First-principles data

Task: estimate the r2SCAN+D3(BJ)-ATM result for Li2NbBiO6 (R-3).
Answer: atomic volume 11.1 A^3/atom

Q: What does GGA-PBEsol give for tetragonal Be₂SSe (I4̄2d) (at 16 GPa)?
A: The static dielectric constant is 7.2.

Task: estimate the HSE result for orthorhombic sodium aluminum hydride (NaAlH₄) (Cmcm) (remark: doubtful: it includes the strain energy of another functional's geometry).
Answer: formation energy -0.16 eV per atom
As measured, NaAlH4 (I41/a) has a formation enthalpy of -115.5 kJ/mol (298 K).

Q: What does ωB97X give for cubic Sr₄S₃Se (Pm3̄m)?
A: The calculated minimum direct energy gap is 7.925 eV.